Simulation summary

* Si vacancy with added 2 H near the interface of nitrided SiO2 on 4H-SiC(11-20), site 2.2 Å into 4H-SiC from slab interface 1: HSE06 hybrid DFT (remark: one site in one model; the defect moves or rebonds away from this site; includes a wider rearrangement of the stack; a broken-symmetry spin state; this method missed its lab check) transition level above valence band of 4H-SiC (+2/0) 0.74 eV